| Compound | Space group | Method | Result |
|---|---|---|---|
| Mn-Ir compound Mn₃Ir | Pmmn | r²SCAN | energy of formation -0.34 eV per atom |
| CaTeO₃ | Pca2₁ | r2SCAN+rVV10 | bulk modulus 30 GPa |
| cobalt chromium selenide CoCr₂Se₄ | Fd-3m | r²SCAN | mean electron mass 2.00 electron masses |
| Zr-Ta compound ZrTa₃ | Cmmm | r²SCAN | permittivity at 633 nm (ε1) -7.9; permittivity at 633 nm (ε2) 7.5 |
| La2Ga2Ge | C2/m | r²SCAN | colour CIELAB (L*) 75; colour CIELAB (a*) 1; colour CIELAB (b*) 1; colour CIELAB (C*) 1 |
| ScZrFe2Ge2C | Cm | r²SCAN | electrons per atom (filled shells, Ge 4s) 1.4; band centre from the Fermi level (filled shells, Ge 4s) -9.59 eV; electrons per atom (filled shells, Ge 4p) 3.2; band centre from the Fermi level (filled shells, Ge 4p) -3.66 eV; electrons per atom (filled shells, C 2p) 3.4; band centre from the Fermi level (filled shells, C 2p) -4.02 eV |
| ZrGaSn | Cmcm | r²SCAN | permittivity at 633 nm (ε1) 6.7; permittivity at 633 nm (ε2) 28 |
| AgSbF4 | I41md | r²SCAN | mean Bader charge (Ag) 0.71 e; mean Bader charge (Sb) 2.32 e; mean Bader charge (F) -0.76 e |
| Ba-Ru-In-Ga compound BaRuInGa₂ | P4/mmm | r²SCAN | energy of formation -0.46 eV per atom |
| uranium platinum silicide UPt₂Si₂ | P4/nmm | r²SCAN | elastic constant (C11) 257 GPa; elastic constant (C12) 104 GPa; elastic constant (C13) 132 GPa; elastic constant (C33) 267 GPa; elastic constant (C44) 67.1 GPa; elastic constant (C66) 30.6 GPa |
| Cu2HgSnTe2S2 | C2 | r2SCAN+rVV10 | elastic constant (C11) 91.4 GPa; elastic constant (C12) 53.5 GPa; elastic constant (C13) 42.4 GPa; elastic constant (C22) 79.2 GPa; elastic constant (C23) 51.8 GPa; elastic constant (C33) 86.6 GPa |
| lanthanum yttrium platinum germanide La₂YPt₃Ge₄ | P-4m2 | r²SCAN | energy of formation -1.03 eV per atom |